Calculated properties

Mo2VReS8 (Imm2) was studied in r²SCAN+D3(BJ), where its direction-averaged hole mass mh (harmonic mean) equals 0.833 m0.